{"formula": "SnHfPb2O6", "sg": "Fm-3m, #225", "xc": "G0W0+BSE", "n(589 nm) with excitonic effects": 2.631}
{"formula": "IrNbSr2O6", "sg": "Fm-3m, #225", "xc": "GGA-PBEsol", "ν_VRH": 0.328, "polycrystalline P-wave velocity [km s⁻¹]": 6.367, "transverse sound velocity vt of the polycrystalline aggregate [km s⁻¹]": 3.219, "Debye temperature derived from elastic moduli [K]": 462.9}
{"formula": "GeSnO3", "sg": "Pm-3m, #221", "xc": "GGA-PBEsol", "remark": "doubtful: two programs disagree under PBEsol", "refractive index at a wavelength of 589 nm": 3.102}
{"formula": "Ni7Mo", "sg": "P-6m2, #187", "case": "-1% isotropic strain within the (0001) plane", "xc": "PET-OMat-S (machine-learned potential)", "energy relative to the unstrained structure [meV atom⁻¹]": 3.005, "average in-plane stress (σxx + σyy)/2 (tensile > 0) [GPa]": -4.373}
{"formula": "Zr2Se3", "sg": "R-3", "xc": "r²SCAN", "ρ_calc [g/cm3]": 5.869, "average nearest-neighbor distance [Å]": 2.716, "cell length a [Å]": 6.541, "average distance from the Zr site to its 6 nearest neighbors [Å]": 2.727}
{"formula": "Ti3ZnIn2", "sg": "P4/mmm", "xc": "PET-MAD-S 1.6 (machine-learned potential)", "lowest ω_opt(Γ) (< 0 if imaginary) [cm-1]": 74.12}
{"formula": "Pt9CrTi2", "sg": "P4/mmm, #123", "xc": "MACE-MPA-0 (machine-learned potential)", "enthalpy of formation [eV per atom]": -0.67}
{"formula": "ordered Hf0.5Ti1.5Sn", "sg": "P3m1, #156", "xc": "rSCAN", "D(E) averaged from about 0.4 eV below to about 0.4 eV above EF [states/eV per atom]": 0.751}
{"formula": "ZnFe6Ge", "sg": "P4/mmm, #123", "xc": "PBEsol+DMFT", "max. long-lived d moment (PM state) [μ_B]": 1.871, "largest equal-time local magnetic moment of any d shell [μ_B]": 2.358}
{"formula": "4Hc-tantalum diselenide", "case": "+1% isotropic strain within the (0001) plane", "xc": "LDA", "D(E) averaged from about 0.4 eV below to about 0.4 eV above EF [states/eV per atom]": 0.692}
{"formula": "C4H6N4O3Se2", "sg": "P-1, #2", "xc": "HSE06+D3(BJ)", "calculated band gap [eV]": 4.23}
{"formula": "wolframite nickel tungstate", "case": "+4.5% uniaxial deformation along [010]", "xc": "mBEEF", "calculated band gap [eV]": 1.77, "lab value": "unstrained NiWO4 (wolframite, P2/c): band gap = 2.97 eV"}